Computed values

* metal-insulator-metal stack of monoclinic (010) HfO2 with (001) TiN electrodes and an additional oxygen dose of 7.5 × 10¹⁴ atoms/cm², Hf atom (bonded to 6 O at 1.96 to 2.23 Å; 3.0 Å into the monoclinic HfO2(010) from the electrode's outer plane) in a stack: PBEsol ΔSCF on r2SCAN geometries (remark: atoms' shifts narrowly missed their lab check; one small model of the interface; the oxide's binding energies are probably too high) ΔE_B(Hf 4f) relative to HfF4 vapor (solid referred to the Fermi level, vapor to the vacuum level) -8.96 eV